Simulation summary

- HfNb4MoN6 [R3]: DFT-LDA near-Fermi-level density of states (DOS, window half-width ≈ 0.4 eV) 0.225 states/eV per atom
- Cu1 O7 P2 Pd1 [C2, #5], neutral oxygen vacancy (site 1 of 4), simulation box of 33 atoms: BEEF-vdW (remark: not the ground state) near-Fermi-level density of states (DOS, window half-width ≈ 0.4 eV) 0.512 states/eV per atom, spin polarization P close to the Fermi level -8.24 %, total spin magnetic moment of the cell 2.991 μB, maximum local spin moment 0.647 μB
- Cu5 Pt6 [P1, #1], substitutional manganese impurity at the copper site (site 4 of 5), 1 out of 15: r2SCAN+rVV10 near-Fermi-level density of states (DOS, window half-width ≈ 0.4 eV) 0.664 states/eV per atom, spin polarization P close to the Fermi level 1.13 %, total spin magnetic moment of the cell 4.801 μB, maximum local spin moment 4.111 μB
- YScAg4 [Cmmm], neutral Ag vacancy (next to 5 Ag, 2 Sc and 3 Y), 36-atom cell: DFT (PBEsol) near-Fermi-level density of states (DOS, window half-width ≈ 0.4 eV) 0.452 states/eV per atom
- Mg5 Sr1 Zn2 [Immm, #71], neutral magnesium vacancy (10-fold site), simulation box of 24 atoms: r2SCAN meta-GGA near-Fermi-level density of states (DOS, window half-width ≈ 0.4 eV) 0.472 states/eV per atom
- Ba1 Mg2 Si2 [I4/mmm, #139], substitutional lithium impurity at the magnesium site, 1 out of 10: r2SCAN+SOC near-Fermi-level density of states (DOS, window half-width ≈ 0.4 eV) 0.208 states/eV per atom
- A15 Ta₃Au, substitutional lead impurity at the tantalum site, 1 out of 24: r2SCAN meta-GGA (remark: doubtful: the average over energy may be far from the value at the Fermi level itself, and can even change the other way) near-Fermi-level density of states (DOS, window half-width ≈ 0.4 eV) 0.925 states/eV per atom
- La3 O2 Sn1 [I4/mmm, #139], neutral interstitial carbon atom, simulation box of 30 atoms: DFT (PBEsol) near-Fermi-level density of states (DOS, window half-width ≈ 0.4 eV) 0.368 states/eV per atom
- Ni1 Pt9 Si5 [I4̄m2, #119], neutral platinum vacancy (site 1 of 5), simulation box of 30 atoms: DFT (PBEsol) near-Fermi-level density of states (DOS, window half-width ≈ 0.4 eV) 0.336 states/eV per atom
- L10 titanium monoaluminide, substitutional barium impurity at the titanium site, 1 out of 16: PBEsol+U near-Fermi-level density of states (DOS, window half-width ≈ 0.4 eV) 0.912 states/eV per atom
- Al1 C1 Hf1 Zr2 [Cmc2₁, #36]: DFT (PBEsol) near-Fermi-level density of states (DOS, window half-width ≈ 0.4 eV) 0.677 states/eV per atom, mixing enthalpy with respect to Cmcm Zr₃AlC and Cmcm Hf₃AlC 0.588 meV per atom
- Ag9 Ga2 Sn16 [Cm, #8], far configuration: r2SCAN meta-GGA near-Fermi-level density of states (DOS, window half-width ≈ 0.4 eV) 0.379 states/eV per atom
- BaNi4O8 [R-3m], Sn substituting for Ni (site 1 of 2), 1 in 8: DFT-LDA (remark: doubtful: the cells may differ in a second way, such as a distortion that only some of them made, so their differences needn't come from the stated change) near-Fermi-level density of states (DOS, window half-width ≈ 0.4 eV) 0.537 states/eV per atom, spin polarization P close to the Fermi level 45.18 %
- Ga1 Mg14 Sn1 [Amm2, #38], neutral magnesium vacancy (site 6 of 7), simulation box of 32 atoms: HSE06 hybrid DFT near-Fermi-level density of states (DOS, window half-width ≈ 0.4 eV) 0.334 states/eV per atom
- Y3ZnGa3Ge2 [P31m]: DFT (PBEsol) near-Fermi-level density of states (DOS, window half-width ≈ 0.4 eV) 0.381 states/eV per atom
- FeZn13 [C2/m], Ga substituting for Zn (site 1 of 5), 7.69% Ga: DFT (PBEsol) near-Fermi-level density of states (DOS, window half-width ≈ 0.4 eV) 0.264 states/eV per atom
- Hf4 Se10 Ta1 [P1̄, #2], substitutional niobium impurity at the hafnium site (site 1 of 2), 1 out of 8: HSE06+D3(BJ) near-Fermi-level density of states (DOS, window half-width ≈ 0.4 eV) 0.271 states/eV per atom
- As1 Os1 Zr1 [P31m, #157], substitutional antimony impurity at the arsenic site (next to 6 Os and 3 Zr), 1 out of 9: HSE06 hybrid DFT (remark: doubtful: the cells may differ in a second way, such as a distortion that only some of them made, so their differences needn't come from the stated change) near-Fermi-level density of states (DOS, window half-width ≈ 0.4 eV) 0.347 states/eV per atom
- Nb2 S7 Se1 Sn2 [P3m1, #156]: BEEF-vdW near-Fermi-level density of states (DOS, window half-width ≈ 0.4 eV) 0.344 states/eV per atom
- TiMo2 [I4/mmm], Hf substituting for Ti, 1 in 9: N12 near-Fermi-level density of states (DOS, window half-width ≈ 0.4 eV) 0.892 states/eV per atom
- Fe7 Si2 Y3 [C2/m, #12], neutral iron-on-yttrium antisite (16-fold site), simulation box of 36 atoms: DFT (PBEsol) near-Fermi-level density of states (DOS, window half-width ≈ 0.4 eV) 0.837 states/eV per atom, spin polarization P close to the Fermi level -25.90 %, total spin magnetic moment of the cell 35.56 μB, maximum local spin moment 2.992 μB
- Cu5 Ni5 Sc2 [Pmmm, #47]: HSE06 hybrid DFT near-Fermi-level density of states (DOS, window half-width ≈ 0.4 eV) 0.416 states/eV per atom
- Ca1 Ge2 P2 [R3̄m, #166]: MS-B86bl near-Fermi-level density of states (DOS, window half-width ≈ 0.4 eV) 0.106 states/eV per atom
- CrB-type scandium monosilicide, substitutional iridium impurity at the silicon site, 1 out of 14: DFT (PBEsol) near-Fermi-level density of states (DOS, window half-width ≈ 0.4 eV) 0.587 states/eV per atom